Q: What does r2SCAN+rVV10 give for Rb3MgGe2Br9 [P-3m1]?
A: The distance to the convex hull is 37 meV per atom, the cohesion energy is 3.09 eV atom⁻¹ and the mass density is 3.99 g cm⁻³.